First-principles data

PtSi(101) deposited on TiSi(110) by r2SCAN+rVV10 => work of separation 2.73 J/m², shortest distance across 2.32 Å, contact potential 1.02 eV
TaN(10-10) (P-62m) deposited on Ba5Nb4O15(0001) by r2SCAN+rVV10 (remark: this method failed a lab check: work of separation) => work of separation 2.92 J/m²
cubic ZnS(110) deposited on Ba2OTe(001) by r2SCAN+rVV10 => work of separation 0.354 J/m², shortest distance across 2.70 Å, interface dipole 1.31 eV
YScO3(001) deposited on KMgF3(110) by r2SCAN+rVV10 with HSE06 band edges => valence offset (film less substrate) 3.79 eV, conduction offset (film less substrate) 0.296 eV
TaC(100)/HgI2(001) interface by r2SCAN+rVV10 with HSE06 band edges (remark: this method failed a lab check: a barrier's change between two metals on one substrate) => electron barrier 0.155 eV, hole barrier 1.61 eV
P63/mmc V2AlC(10-10) on P63/mmc CrSb(10-10) by r2SCAN+rVV10 => work of separation 1.51 J/m², shortest distance across 2.73 Å, contact potential -0.613 eV
BeTe(100) deposited on ZnTe(100), coincidence cell 2 by r2SCAN+rVV10 with HSE06 band edges => valence offset (film less substrate) 0.0991 eV, conduction offset (film less substrate) 0.449 eV
Na(100) deposited on Th(111) by r2SCAN+rVV10 => work of separation 0.728 J/m², shortest distance across 3.63 Å, contact potential -0.895 eV